ThCr2Si2-type Co2SrSi2, -1% isotropic strain within the (001) plane by MACE-MPA-0 (machine-learned potential) -> V/N 16.8 Å3/atom
Y4As3Sb (#65) by PET-OMAD-S (machine-learned potential) -> V/N 24.9 Å3/atom